PBEsol + Boltzmann transport with a constant mean free path gives Nb₂Te₃ (space group No. 12) (structure optimized with r2SCAN, axes chosen so that a > c > b) (remark: the same calculation in r2SCAN missed its lab check; without dispersion, so weakly bound layers or chains may lie too far apart; the mean Hall coefficient's sign depends on the scattering that is assumed; so anisotropic that a polycrystal's value can lie far from the mean) an apparent Hall density at T = 295 K based on the magnitude of the average RH of 1.45 ×10²² cm⁻³ and a Hall-effect mobility at 295 K per nm of carrier mean free path of 0.907 cm²/Vs.
r2SCAN + Boltzmann transport with a constant mean free path gives Hf2Ga3 (space group Fdd2) (r2SCAN structure, axes c < a < b) (remark: this method missed its lab check) an apparent Hall density at T = 295 K based on the magnitude of the average RH of 1.46 ×10²² cm⁻³ and a Hall-effect mobility at 295 K per nm of carrier mean free path of 2.28 cm²/Vs.
HSE06 + Boltzmann transport with a constant mean free path predicts that L12 Al3Lu (space group Pm-3m) (r2SCAN structure) (remark: the same calculation in r2SCAN missed its lab check) has an apparent Hall density at T = 295 K based on the magnitude of the average RH of 5.26 ×10²² cm⁻³ and a Hall-effect mobility at 295 K per nm of carrier mean free path of 0.898 cm²/Vs.
HSE06 + Boltzmann transport with a constant mean free path gives Y₂MgGe₂ (space group No. 127) (structure optimized with r2SCAN) (remark: the same calculation in r2SCAN missed its lab check) an apparent Hall density at T = 295 K based on the magnitude of the average RH of 1.56 ×10²² cm⁻³ and a Hall-effect mobility at 295 K per nm of carrier mean free path of 1.13 cm²/Vs.
LAK + Boltzmann transport with a constant mean free path predicts that Ir2ZnB2 (space group I4/mmm) (r2SCAN structure) (remark: the same calculation in r2SCAN missed its lab check; so anisotropic that a polycrystal's value can lie far from the mean) has an apparent Hall density at T = 295 K based on the magnitude of the average RH of 0.489 ×10²² cm⁻³ and a Hall-effect mobility at 295 K per nm of carrier mean free path of 3.25 cm²/Vs.
r2SCAN + spin-orbit coupling + Boltzmann transport with a constant mean free path gives B33 ZrNi (space group Cmcm) (r2SCAN structure, axes a < c < b) (remark: the same calculation in r2SCAN missed its lab check; the lattice has imaginary phonons at 295 K in one or more functionals) an apparent Hall density at T = 295 K based on the magnitude of the average RH of 21.0 ×10²² cm⁻³ and a Hall-effect mobility at 295 K per nm of carrier mean free path of 0.186 cm²/Vs.
r2SCAN + Boltzmann transport with a constant mean free path predicts that LiCu2Ge (space group Fm-3m) (r2SCAN structure) (remark: this method missed its lab check) has an apparent Hall density at T = 295 K based on the magnitude of the average RH of 3.92 ×10²² cm⁻³ and a Hall-effect mobility at 295 K per nm of carrier mean free path of 1.70 cm²/Vs.
HSE06 + Boltzmann transport with a constant mean free path predicts that HfPtSi (space group No. 62) (at the r2SCAN equilibrium geometry, lattice constants ordered b < a < c) (remark: the same calculation in r2SCAN missed its lab check; its Fermi surface is small, so slight doping could change this greatly; the mean Hall coefficient's sign depends on the scattering that is assumed) has an apparent Hall density at T = 295 K based on the magnitude of the average RH of 0.177 ×10²² cm⁻³ and a Hall-effect mobility at 295 K per nm of carrier mean free path of 2.01 cm²/Vs.
r2SCAN + spin-orbit coupling + Boltzmann transport with a constant mean free path predicts that delta-Pd2Al3 (space group P-3m1) (r2SCAN structure) (remark: the same calculation in r2SCAN missed its lab check) has an apparent Hall density at T = 295 K based on the magnitude of the average RH of 2.61 ×10²² cm⁻³ and a Hall-effect mobility at 295 K per nm of carrier mean free path of 1.63 cm²/Vs.
LAK + Boltzmann transport with a constant mean free path gives Na₂In (space group No. 20) (r2SCAN-optimized geometry with lattice parameters a < c < b) (remark: the same calculation in r2SCAN missed its lab check; its Fermi surface is small, so slight doping could change this greatly) an apparent Hall density at T = 295 K based on the magnitude of the average RH of 0.0399 ×10²² cm⁻³ and a Hall-effect mobility at 295 K per nm of carrier mean free path of 7.06 cm²/Vs.
PBEsol + Boltzmann transport with a constant mean free path predicts that La₄C₂Br₅ (space group No. 71) (structure optimized with r2SCAN, axes chosen so that c > b > a) (remark: the same calculation in r2SCAN missed its lab check; without dispersion, so weakly bound layers or chains may lie too far apart; may not be converged; so anisotropic that a polycrystal's value can lie far from the mean; numerically unsure, as it hardly conducts in one direction) has an apparent Hall density at T = 295 K based on the magnitude of the average RH of 0.896 ×10²² cm⁻³.
HSE06 + Boltzmann transport with a constant mean free path gives A15 Mo₃Ga (structure optimized with r2SCAN) (remark: the same calculation in r2SCAN missed its lab check) an apparent Hall density at T = 295 K based on the magnitude of the average RH of 2.80 ×10²² cm⁻³ and a Hall-effect mobility at 295 K per nm of carrier mean free path of 1.71 cm²/Vs.
LAK + Boltzmann transport with a constant mean free path predicts that TaRh₂ (space group No. 62) (at the r2SCAN equilibrium geometry, lattice constants ordered b < a < c) (remark: the same calculation in r2SCAN missed its lab check) has an apparent Hall density at T = 295 K based on the magnitude of the average RH of 0.660 ×10²² cm⁻³ and a Hall-effect mobility at 295 K per nm of carrier mean free path of 3.87 cm²/Vs.
PBEsol + Boltzmann transport with a constant mean free path predicts that ZrMoP (space group P-62m) (r2SCAN structure) (remark: the same calculation in r2SCAN missed its lab check; the mean Hall coefficient's sign depends on the scattering that is assumed; so anisotropic that a polycrystal's value can lie far from the mean) has an apparent Hall density at T = 295 K based on the magnitude of the average RH of 1.61 ×10²² cm⁻³ and a Hall-effect mobility at 295 K per nm of carrier mean free path of 1.37 cm²/Vs.
r2SCAN + spin-orbit coupling + Boltzmann transport with a constant mean free path gives Y₄PdGa₁₂ (space group No. 229) (structure optimized with r2SCAN) (remark: the same calculation in r2SCAN missed its lab check) an apparent Hall density at T = 295 K based on the magnitude of the average RH of 0.775 ×10²² cm⁻³ and a Hall-effect mobility at 295 K per nm of carrier mean free path of 3.01 cm²/Vs.
HSE06 + Boltzmann transport with a constant mean free path gives SrPdSi (space group No. 198) (structure optimized with r2SCAN) (remark: the same calculation in r2SCAN missed its lab check) an apparent Hall density at T = 295 K based on the magnitude of the average RH of 0.533 ×10²² cm⁻³ and a Hall-effect mobility at 295 K per nm of carrier mean free path of 2.85 cm²/Vs.